r2SCAN predicts that TiSnTe4 (space group I-4) has an a-axis length of 6.273 Å, a c-axis lattice parameter of 11.51 Å, a density of 4.963 g cm⁻³ and a mean NN distance of 2.648 Å. r2SCAN gives PoAlGaS4 (space group I-4) an a-axis length of 7.546 Å, a c-axis lattice parameter of 6.104 Å, a density of 4.146 g cm⁻³ and a mean NN distance of 2.349 Å. PBEsol predicts that TaNb2N5 (space group Cmc21) has an a-axis length of 3.872 Å, a unit-cell edge length b of 10.23 Å, a c-axis lattice parameter of 10.23 Å, a density of 7.160 g cm⁻³ and a mean NN distance of 1.990 Å. r2SCAN gives Sr3CaO4 (space group Cmmm) an a-axis length of 7.180 Å, a unit-cell edge length b of 10.14 Å, a c-axis lattice parameter of 3.587 Å, a density of 4.663 g cm⁻³ and a mean NN distance of 2.512 Å.